First-principles data

We ran HSE on an O vacancy in the interfacial region of orthorhombic Hf0.5Zr0.5O2(100) on amorphous SiO2 (1.8 Å into the orthorhombic Hf0.5Zr0.5O2 from interface 1) (remark: one site in one model; the defect moves or rebonds away from this site; this method missed its lab check) and found that its ε(+2/0) − E_VBM (orthorhombic Hf0.5Zr0.5O2) is 4.95 eV.

When a missing oxygen atom with 2 added hydrogen atoms near the interface of o-Hf0.5Zr0.5O2(100) on a-Al2O3 (0.0 Å into the amorphous Al2O3 from interface 1) is calculated with r²SCAN (remark: one site in one model; a metastable level in HSE06; the same calculation in HSE06 missed its lab check), the ε(+1/0) − E_VBM (orthorhombic Hf0.5Zr0.5O2) is 2.40 eV.